tetragonal (P42/nmc) ZrO2 with Ti on 6.25% of the cation sites, clamped to the polar phase's (111) plane at -2% biaxial strain, in its own lowest orientation, one quasi-random Zr30Ti2O64 cell
functional: PBEsol
remark: the same calculation in r2SCAN+rVV10 missed its lab check; linear only in small fields
mean strain-clamped static permittivity, electronic plus ionic: 46.1
strain-clamped static relative permittivity normal to the film, c axis at about 55° to the normal: 57.4
minimum principal value of the static relative permittivity tensor at fixed strain: 20.4
intermediate principal low-frequency dielectric constant at constant strain, ionic plus electronic: 46.3
largest principal static ε_r at constant strain: 71.5

monoclinic (P21/c) HfO2 with La on 12.5% of the cation sites, Ti on 6.25% of the cation sites and compensating vacancies on 3.12% of the O sites, stress-free, one quasi-random Hf26La4Ti2O62 cell
functional: r2SCAN+rVV10
mean strain-clamped static permittivity, electronic plus ionic: 20.6
minimum principal value of the static relative permittivity tensor at fixed strain: 16.6
intermediate principal low-frequency dielectric constant at constant strain, ionic plus electronic: 21.9
largest principal static ε_r at constant strain: 23.2

perovskite BaTiO₃ supercell of 8 formula units with 2 Ti replaced by Ta and 1 Ba removed, most stable arrangement identified, unstressed, Cm (No. 8), pseudo-cubic frame a ≤ b ≤ c, mechanically clamped monodomain at 0 K
functional: PBEsol
remark: the same calculation in r2SCAN+rVV10 missed its lab check; the cell is polar, so this may be a frozen ferroelectric's response
mean zero-frequency dielectric permittivity ε(0): 91.1
a-axis static dielectric constant: 107
static dielectric constant along b: 107
c-axis static dielectric constant: 59.3

Ruddlesden-Popper form of Sr₅Ti₄O₁₃, (001) film at +1% biaxial strain, space group Cmc21, the ideal Ruddlesden-Popper cell's axes a ≤ b, single domain at 0 K and fixed strain
functional: LDA
remark: the same calculation in r2SCAN+rVV10 missed its lab check; functionals disagree on how polar it is; the cell is polar, so this may be a frozen ferroelectric's response; its symmetry isn't settled
mean zero-frequency dielectric permittivity ε(0): 259
through-thickness static relative permittivity: 40.2
a-axis static dielectric constant: 368
static dielectric constant along b: 368
c-axis static dielectric constant: 40.2

polar orthorhombic HfO₂ (space group Pca2₁), (001)-oriented film, -2% biaxial strain
functional: r2SCAN+rVV10
remark: not checked against measurements
mean strain-clamped static permittivity, electronic plus ionic: 19.5
ε_zz^S (static, z along the film normal): 20.4
one third of the trace of the optical dielectric tensor: 4.75
static k value along the long a-axis at fixed strain: 17.4
static dielectric constant along b at fixed strain: 20.7
static dielectric tensor component ε_33 at fixed strain, with 3 along the polar axis c: 20.4

germanium-doped tetragonal-phase Hf₀.₅Zr₀.₅O₂ (P42/nmc), doping level 6.25% of cation sites, epitaxially strained to the (111) plane of the polar phase at -2% biaxial strain, in its own lowest-energy orientation, single Hf₁₅Zr₁₅Ge₂O₆₄ SQS
functional: r2SCAN
remark: the same calculation in r2SCAN+rVV10 missed its lab check; the tetragonal cell is distorted, and is tetragonal only on average
mean strain-clamped static permittivity, electronic plus ionic: 32.5
strain-clamped static relative permittivity normal to the film, c axis at about 55° to the normal: 34.9
minimum principal value of the static relative permittivity tensor at fixed strain: 18.6
intermediate principal low-frequency dielectric constant at constant strain, ionic plus electronic: 35.5
largest principal static ε_r at constant strain: 43.4

polar orthorhombic (Pca21) ZrO2 with La on 12.5% of the cation sites, Ce on 6.25% of the cation sites and compensating vacancies on 3.12% of the O sites, stress-free, one quasi-random Zr26La4Ce2O62 cell
functional: LDA
remark: the polar phase is strongly distorted
mean strain-clamped static permittivity, electronic plus ionic: 30.7
static k value along the long a-axis at fixed strain: 25.0
static dielectric constant along b at fixed strain: 29.4
static dielectric tensor component ε_33 at fixed strain, with 3 along the polar axis c: 37.7

tetragonal (P42/nmc) HfO2 with Y on 6.25% of the cation sites and compensating vacancies on 1.56% of the O sites, clamped to the polar phase's (111) plane at -2% biaxial strain, in its own lowest orientation, one quasi-random Hf30Y2O63 cell
functional: r2SCAN+rVV10
remark: this method missed its lab check; the tetragonal cell is distorted, and is tetragonal only on average
mean strain-clamped static permittivity, electronic plus ionic: 30.4
strain-clamped static relative permittivity normal to the film, c axis at about 55° to the normal: 28.4
minimum principal value of the static relative permittivity tensor at fixed strain: 18.9
intermediate principal low-frequency dielectric constant at constant strain, ionic plus electronic: 32.2
largest principal static ε_r at constant strain: 40.2

monoclinic (P21/c) HfO2 with Ti on 6.25% of the cation sites, clamped to the polar phase's (001) plane at 0% biaxial strain, in its own lowest orientation, one quasi-random Hf30Ti2O64 cell
functional: PBEsol
remark: not checked against measurements
mean strain-clamped static permittivity, electronic plus ionic: 19.5
static permittivity normal to the film at fixed strain, with its long axis along the film's normal and its twofold axis in the film's plane: 16.0
one third of the trace of the optical dielectric tensor: 5.12
minimum principal value of the static relative permittivity tensor at fixed strain: 15.5
intermediate principal low-frequency dielectric constant at constant strain, ionic plus electronic: 21.0
largest principal static ε_r at constant strain: 21.9

P42/nmc-phase HfO₂ with 3.12% Al and 3.12% Gd cation substitution, compensated by vacancies on 1.56% of the O sites, fully relaxed Hf₃₀AlGdO₆₃ supercell, one special quasi-random structure
functional: PBEsol
remark: the same calculation in r2SCAN+rVV10 missed its lab check; the tetragonal cell is distorted, and is tetragonal only on average; linear only in small fields
mean strain-clamped static permittivity, electronic plus ionic: 36.0
minimum principal value of the static relative permittivity tensor at fixed strain: 20.6
intermediate principal low-frequency dielectric constant at constant strain, ionic plus electronic: 41.0
largest principal static ε_r at constant strain: 46.4

P42/nmc ZrO₂ containing 3.12% uncompensated V_O per O site, sharing the in-plane lattice of the polar phase's (001) film at -2% biaxial strain, in the orientation where its own energy is lowest, Zr₃₂O₆₂ computational cell
functional: r2SCAN
remark: the same calculation in r2SCAN+rVV10 missed its lab check
mean strain-clamped static permittivity, electronic plus ionic: 43.0
static κ normal to the film at fixed strain, in-plane fourfold axis: 59.7
minimum principal value of the static relative permittivity tensor at fixed strain: 18.5
intermediate principal low-frequency dielectric constant at constant strain, ionic plus electronic: 50.7
largest principal static ε_r at constant strain: 59.9

La,Sc-codoped m-HfO₂ (P21/c), 6.25% La and 6.25% Sc per cation site, compensating V_O on 3.12% of O sites, fully relaxed Hf₂₈La₂Sc₂O₆₂ supercell, one special quasi-random structure
functional: HSE06
mean strain-clamped static permittivity, electronic plus ionic: 17.5
minimum principal value of the static relative permittivity tensor at fixed strain: 15.0
intermediate principal low-frequency dielectric constant at constant strain, ionic plus electronic: 18.0
largest principal static ε_r at constant strain: 19.3

monoclinic (P21/c) Hf0.5Zr0.5O2 with uncompensated vacancies on 3.12% of the O sites, clamped to the polar phase's (001) plane at 0% biaxial strain, in its own lowest orientation, one quasi-random Hf16Zr16O62 cell
functional: PBEsol
remark: not checked against measurements
mean strain-clamped static permittivity, electronic plus ionic: 19.8
static permittivity normal to the film at fixed strain, with its long axis along the film's normal and its twofold axis in the film's plane: 16.4
one third of the trace of the optical dielectric tensor: 5.68
minimum principal value of the static relative permittivity tensor at fixed strain: 16.2
intermediate principal low-frequency dielectric constant at constant strain, ionic plus electronic: 20.8
largest principal static ε_r at constant strain: 22.4

monoclinic P21/c HfO₂ with uncompensated V_O on 1.56% of the O sites, sharing the in-plane lattice of the polar phase's (001) film at 0% biaxial strain, in the orientation where its own energy is lowest, Hf₃₂O₆₃ computational cell
functional: LDA
remark: not checked against measurements
mean strain-clamped static permittivity, electronic plus ionic: 17.6
static permittivity normal to the film at fixed strain, with its long axis along the film's normal and its twofold axis in the film's plane: 14.5
one third of the trace of the optical dielectric tensor: 5.19
minimum principal value of the static relative permittivity tensor at fixed strain: 14.2
intermediate principal low-frequency dielectric constant at constant strain, ionic plus electronic: 18.6
largest principal static ε_r at constant strain: 19.9

P21/c monoclinic phase of HfO₂ with Ti dopants occupying 25% of cation sites, fully relaxed Hf₂₄Ti₈O₆₄ supercell, one special quasi-random structure
functional: HSE06
mean strain-clamped static permittivity, electronic plus ionic: 22.4
minimum principal value of the static relative permittivity tensor at fixed strain: 16.6
intermediate principal low-frequency dielectric constant at constant strain, ionic plus electronic: 21.8
largest principal static ε_r at constant strain: 28.8

monoclinic (P21/c) Hf0.5Zr0.5O2 with Sn on 37.5% of the cation sites, stress-free, one quasi-random Sn12Hf10Zr10O64 cell
functional: r2SCAN+rVV10
remark: the monoclinic phase is strongly distorted
mean strain-clamped static permittivity, electronic plus ionic: 21.0
minimum principal value of the static relative permittivity tensor at fixed strain: 14.5
intermediate principal low-frequency dielectric constant at constant strain, ionic plus electronic: 20.5
largest principal static ε_r at constant strain: 27.9